We ran DFT-PBEsol on SnGeSi₆O₁₆ (C2, no. 5) and found that its formation energy referenced to the C2 phases of GeSi₃O₈ and SnSi₃O₈ is 0.614 meV per atom.